(110)-oriented LaPdRuY surface in F-43m, film thickness 7.4 Å by HSE06 hybrid DFT (remark: doubtful: it includes the strain energy of another functional's geometry) → specific surface energy 1.1 J/m^2
(001)-oriented Na2O3Ti surface in C2/c, film thickness 10.0 Å by r2SCAN meta-GGA → specific surface energy 1.1 J/m^2
(11-20)-oriented Ca2GeSiZn2 surface in P-6m2, film thickness 6.3 Å by DFT-LDA (remark: doubtful: it includes the strain energy of another functional's geometry) → specific surface energy 1.3 J/m^2
Fr3Bi in Fm-3m, (110) surface, 9.9 Å film by PET-MAD-S 1.6 (machine-learned potential) → specific surface energy 0.1 J/m^2
PdZnIn4 in P4/mmm, (101) surface, 7.4 Å film by DFT (PBEsol) → specific surface energy 0.7 J/m^2
CdGaSbSe in R3m, (11-20) surface, 10.8 Å film by r²SCAN+SOC (remark: doubtful: it includes the strain energy of another functional's geometry) → specific surface energy 0.4 J/m^2
(110)-oriented Ru3Sc4Si surface in P4/mmm, film thickness 4.6 Å by r2SCAN meta-GGA → specific surface energy 1.8 J/m^2
(110)-oriented FePtSc2 surface in P4/mmm, film thickness 11.2 Å by DFT (PBEsol) → specific surface energy 1.9 J/m^2
CsYMnBr6 in P312, (11-20) surface, 10.5 Å film by MACE-MPA-0 (machine-learned potential) → specific surface energy 0.2 J/m^2
Ti2WNi in P4/mmm, (110) surface, 4.4 Å film by EAM (force field) → specific surface energy 1.8 J/m^2
(110)-oriented Pb6S5Te surface in P2/m, film thickness 3.7 Å by r²SCAN+rVV10 → specific surface energy 0.6 J/m^2
(100)-oriented Ge2Pd7Sn surface in I4/mmm, film thickness 4.0 Å by DFT (PBEsol) → specific surface energy 1.5 J/m^2
(10-10)-oriented BRu surface in P6_3/mmc, film thickness 7.4 Å by vdW-DF-C09 (remark: doubtful: it includes the strain energy of another functional's geometry) → specific surface energy 2.8 J/m^2
(100)-oriented HgTe5Zn4 surface in Imm2, film thickness 8.7 Å by HSE06 hybrid DFT → specific surface energy 0.2 J/m^2
(100)-oriented InNi5 surface in Cmmm, film thickness 7.3 Å by PET-OMat-S (machine-learned potential) → specific surface energy 1.9 J/m^2
(11-20)-oriented NaPrS2 surface in R-3m, film thickness 6.1 Å by MACE-MPA-0 (machine-learned potential) → specific surface energy 0.8 J/m^2
PtAg in Pmmn, (010) surface, 11.8 Å film by EAM (force field) (remark: doubtful: the cells may differ in a second way, such as a distortion that only some of them made, so their differences needn't come from the stated change) → specific surface energy 1.5 J/m^2
Ni5Ge in Cmmm, (010) surface, 15.5 Å film by DFT (PBEsol) → specific surface energy 2.7 J/m^2
(11-20)-oriented Al2In2NP3 surface in P3m1, film thickness 3.8 Å by r2SCAN meta-GGA → specific surface energy 0.6 J/m^2
(010)-oriented IrNi5Zn6 surface in Cmmm, film thickness 6.1 Å by PET-OMat-S (machine-learned potential) → specific surface energy 1.6 J/m^2
(11-20)-oriented CuNbPt surface in P-6m2, film thickness 6.5 Å by r²SCAN+SOC (remark: doubtful: it includes the strain energy of another functional's geometry) → specific surface energy 2.4 J/m^2
(11-20)-oriented C2MoTaV surface in R3m, film thickness 7.6 Å by r2SCAN meta-GGA → specific surface energy 3.2 J/m^2
(001)-oriented Al2GeMn surface in Cmcm, film thickness 7.9 Å by DFT (PBEsol) → specific surface energy 1.7 J/m^2
(010)-oriented FeNb2Ta3 surface in Cmmm, film thickness 13.5 Å by HSE06 hybrid DFT (remark: doubtful: it includes the strain energy of another functional's geometry) → specific surface energy 2.5 J/m^2
Ag4Cu in Cmcm, (100) surface, 7.9 Å film by DFT (PBEsol) → specific surface energy 1.2 J/m^2
(110)-oriented GaHfSc2 surface in P4/mmm, film thickness 4.5 Å by r2SCAN meta-GGA → specific surface energy 1.3 J/m^2
(110)-oriented Ce2Si7 surface in Cmmm, film thickness 11.4 Å by HSE06 hybrid DFT (remark: doubtful: it includes the strain energy of another functional's geometry) → specific surface energy 1.1 J/m^2
(010)-oriented Ge2SiSn2 surface in C2/m, film thickness 3.8 Å by DFT (PBEsol) → specific surface energy 0.6 J/m^2
(110)-oriented In2SbSe surface in P4/mmm, film thickness 11.9 Å by r2SCAN meta-GGA → specific surface energy 0.3 J/m^2
Ca3N2 in P-3m1, (10-11) surface, 17.8 Å film by HSE06 hybrid DFT → specific surface energy 0.7 J/m^2
(10-11)-oriented Ni6Ti7 surface in R-3m, film thickness 8.2 Å by MEAM (force field) → specific surface energy 2.7 J/m^2
In2Ga2N3As in P3m1, (11-20) surface, 3.5 Å film by DFT (PBEsol) → specific surface energy 0.6 J/m^2